Computed values

Calculations on P63/mmc BN(0001) on P4/nmm AcOCl(001) with r2SCAN+rVV10 with HSE06 band edges yield a valence offset (film less substrate) of 0.89 eV and a conduction offset (film less substrate) of 0.72 eV.